Calculated properties

| crystal | space group | case | functional | remark | largest on-site spin moment [Bohr magnetons] |
|---|---|---|---|---|---|
| cubic Cs4MoS4 (cesium molybdenum sulfide) | P-43m, cubic | on the lattice of Rb4MoS4 | HSEsol | - | 1.492 |
| triclinic C10H24Cu2N4O8 | P-1, triclinic | at 2 GPa | SCAN+rVV10 | not the ground state | 0.637 |